First-principles data

Within r²SCAN on HSE06 geometries, an Os atom occupying a Si lattice site (OsSi) in 4H-SiC [P63mc] (4H polytype, charge +1, spin 1/2, on the quasi-cubic site of Si, about Cs symmetry, nucleus: Si with 4 C at 1.87 to 1.91 Å, 3.09 Å from the atom with the most spin, mean of 2 alike) (remark: the isotropic part lacks core polarization) is found to have a ²⁹Si a_iso of -37.3 MHz and a ²⁹Si dipolar hyperfine coupling T (A∥ = a_iso + 2T) of -4.04 MHz. Within r²SCAN on HSE06 geometries, an Ag atom occupying a Si lattice site (AgSi) in zinc blende Si0.5Ge0.5 (an ordered alloy, charge 0, spin 1/2, about Cs symmetry, nucleus: Si with 4 Ge at 2.38 to 2.40 Å, 4.67 Å from the atom with the most spin, mean of 2 alike) (remark: not the lowest state that a search found; not HSE06's ground state; may be spin-contaminated; sensitive to the k-mesh; rough, as it's sensitive to the k-mesh; the isotropic part lacks core polarization) is found to have a ²⁹Si a_iso of -14.9 MHz and a ²⁹Si dipolar hyperfine coupling T (A∥ = a_iso + 2T) of -3.77 MHz. Within HSE, a Fe atom occupying a Hf lattice site (FeHf) in zircon-type HfSiO4 (charge +1, spin 7/2, about C1 symmetry, nucleus: Si with 4 O at 1.60 to 1.66 Å, 3.32 Å from the atom with the most spin) (remark: the isotropic part lacks core polarization) is found to have a ²⁹Si a_iso of 5.60 MHz and a ²⁹Si dipolar hyperfine coupling T (A∥ = a_iso + 2T) of -0.32 MHz. Within r²SCAN on HSE06 geometries, a C substitutional next to a Bi substitutional (CSi–BiSi) in Si (charge 0, spin 1/2, about C3v symmetry, nucleus: Si with 4 Si at 2.35 to 2.36 Å, 3.45 Å from the atom with the most spin, mean of 3 alike) (remark: the isotropic part lacks core polarization) is found to have a ²⁹Si a_iso of -11.9 MHz and a ²⁹Si dipolar hyperfine coupling T (A∥ = a_iso + 2T) of -0.86 MHz. Interstitial K next to a C atom occupying an O lattice site (K_i–C_O) in alpha-quartz SiO2 [P3221] (charge +1, spin 1, about C1 symmetry, nucleus: Si with 3 O at 1.61 to 1.63 Å and 1 C at 1.82 Å, 1.82 Å from the atom with the most spin) was studied in DD-PBE0 on HSE06 geometries (remark: the isotropic part lacks core polarization), where its ²⁹Si a_iso equals 36.7 MHz and its ²⁹Si dipolar hyperfine coupling T (A∥ = a_iso + 2T) equals 1.77 MHz. Within HSE, the B vacancy next to a Si atom occupying a B lattice site (VB–SiB) in cubic BN (charge 0, spin 1, about Cs symmetry, nucleus: Si with 4 N at 1.62 to 1.72 Å, part of the defect, 4.0 Å from the atom with the most spin) (remark: the isotropic part lacks core polarization) is found to have a ²⁹Si a_iso of -0.65 MHz and a ²⁹Si dipolar hyperfine coupling T (A∥ = a_iso + 2T) of 0.26 MHz. A F atom occupying an O lattice site next to an Al atom occupying a Si lattice site (FO–AlSi) in Si2N2O [Cmc21] (charge -1, spin 1/2, about C1 symmetry, nucleus: Si with 1 O at 1.63 Å and 3 N at 1.71 to 1.73 Å, 3.1 Å from the atom with the most spin) was studied in HSE (remark: this charge is never the stable one; the isotropic part lacks core polarization), where its ²⁹Si a_iso equals -33.8 MHz and its ²⁹Si dipolar hyperfine coupling T (A∥ = a_iso + 2T) equals -2.63 MHz. An Os atom occupying a Si lattice site (OsSi) in beta-Si3N4 (charge +2, spin 1, about Cs symmetry, nucleus: Si with 4 N at 1.71 to 1.80 Å, 3.26 Å from the atom with the most spin, mean of 2 alike) was studied in PBEsol on HSE06 geometries (remark: the ground state is unsure; the isotropic part lacks core polarization), where its ²⁹Si a_iso equals -9.09 MHz and its ²⁹Si dipolar hyperfine coupling T (A∥ = a_iso + 2T) equals -1.22 MHz. Within DD-PBE0 on HSE06 geometries, Si on Al's site next to Si on Al's site in α-Al2O3 [R-3c] (charge -1, spin 1/2, about C3 symmetry, nucleus: Si with 3 O at 1.79 Å and 1 Si at 2.15 Å, part of the defect and with the most spin) (remark: this charge is never the stable one; the isotropic part lacks core polarization) is found to have a ²⁹Si a_iso of -1354 MHz and a ²⁹Si dipolar hyperfine coupling T (A∥ = a_iso + 2T) of -58.3 MHz. The Y vacancy next to a Si atom occupying an Y lattice site (VY–SiY) in C-type Y2O3 (charge -1, spin 1/2, on the Y site with 6 O at a mean 2.28 Å and the Y site with 6 O at a mean 2.28 Å, about C1 symmetry, nucleus: Si with 4 O at 1.65 to 1.69 Å, part of the defect, 3.04 Å from the atom with the most spin) was studied in HSE (remark: this charge is never the stable one; the isotropic part lacks core polarization), where its ²⁹Si a_iso equals 2.47 MHz and its ²⁹Si dipolar hyperfine coupling T (A∥ = a_iso + 2T) equals -0.45 MHz. Within HSE, a Si atom occupying an Al lattice site next to a Mg atom occupying an Al lattice site (SiAl–MgAl) in AlN (charge +1, spin 1/2, about C1 symmetry, nucleus: Si with 4 N at 1.74 to 1.79 Å, part of the defect, 3.78 Å from the atom with the most spin) (remark: the isotropic part lacks core polarization) is found to have a ²⁹Si a_iso of 1.03 MHz and a ²⁹Si dipolar hyperfine coupling T (A∥ = a_iso + 2T) of -0.23 MHz. Si on Ge's site next to a vacancy of Ge in rutile GeO2 [P42/mnm] (charge -2, spin 1, about C1 symmetry, nucleus: Si with 6 O at 1.76 to 1.81 Å, part of the defect, 5.4 Å from the atom with the most spin) was studied in PBEsol on HSE06 geometries (remark: the isotropic part lacks core polarization), where its ²⁹Si a_iso equals 10.8 MHz and its ²⁹Si dipolar hyperfine coupling T (A∥ = a_iso + 2T) equals -0.30 MHz.